With BEEF-vdW, we obtain for InMnF3 (Ama2) (remark: not the ground state) a total magnetic moment per atom of 1.00 μB/atom.
Calculations on the (110) surface plane of IrRuMgGe (F-43m) (d_slab = 8.5 Å) with r²SCAN yield an average nearest-neighbor distance of 2.576 Å, a height difference between the highest and lowest nuclei in the film of 7.169 Å and a shortest interatomic distance of 2.538 Å.
Calculations on the (100) surface plane of NaPSe3 (P-1) (d_slab = 5.9 Å) with SG4 (remark: doubtful: it includes the strain energy of another functional's geometry) yield a specific surface energy of 0.10 J/m^2.
With r2SCAN+D3(BJ)-ATM, we obtain for the (100) surface plane of AlCd2AgSe4 (I-42m) (d_slab = 12.0 Å) (remark: doubtful: it includes the strain energy of another functional's geometry) a specific surface energy of 0.68 J/m^2.
With r²SCAN, we obtain for a neutral vacancy on the Fe sublattice (V_Fe) (site 4 of 4) in Ni3Fe5B4 (Amm2) (36-atom supercell) an average outward breathing displacement of the defect's nearest neighbours of -0.046 Å and a largest displacement of a host atom of 0.173 Å.
With r2SCAN+rVV10, we obtain for Ge at the Sn position (Ge_Sn) in 2H-stannic sulfide (P-3m1) (1 in every 9 substituted) a substitutional energy of 0.92 eV.
With LAK, we obtain for Mn at the Ta position (Mn_Ta) in Cr2Ta (Fd-3m) (1 in every 8 substituted) an electronic DOS in a window of about ±0.4 eV centered on the Fermi energy of 0.707 states/eV per atom, a spin polarisation near the Fermi level of 5.91 %, a total spin magnetic moment of the cell of 4.463 Bohr magnetons and a largest on-site spin moment of 3.662 Bohr magnetons.
Calculations on B at the Al position (B_Al) in YAP (yttrium monoaluminate) (1 in every 8 substituted) with HSE yield a lattice parameter a of 5.418 Å, a b lattice parameter of 7.362 Å, a c of 5.133 Å, a mean dopant–neighbour distance over the 6 closest atoms of 2.063 Å and a volumetric strain based on volume per atom of 1.056 %.
With r²SCAN, we obtain for the (010) surface plane of BiFePb2O6 (C2/m) (d_slab = 5.7 Å) (remark: not the ground state) a valence band maximum below the vacuum level of 5.75 eV.
With GGA-PBEsol, we obtain for a slab cut parallel to the (110) plane of Mg3CaSr2 (~9 Å thick, indexed on the ordered crystal's axes, outermost Ca replaced by Y) a work function Φ of 3.10 eV.
With HSE, we obtain for In3AsSb2 (P-4m2) a calculated energy separation between the highest filled and lowest empty states of 0.152 eV.
With r²SCAN, we obtain for a neutral Ta vacancy in LiTaCoAl (F-43m) (32-atom cell, from the pure elements) a formation enthalpy of 2.65 eV.
With PET-OMAD-S (machine-learned potential), we obtain for MgCaSrP2 (Cmc2_1) a compression modulus of 45 GPa.
Calculations on AlIn4Ti5 (P4/mmm) with r²SCAN yield an enthalpy of formation of -0.30 eV/atom.
With GGA-PBEsol, we obtain for Ag6Au2Al (Immm) a compression modulus of 131 GPa.
Calculations on the (100) surface plane of Co8Fe (I4/mmm) (d_slab = 3.7 Å) with r²SCAN yield an electronic DOS in a window of about ±0.2 eV centered on the Fermi energy of 0.986 states/eV per atom, a spin polarisation near the Fermi level of -70.39 % and a largest on-site spin moment of 2.763 Bohr magnetons.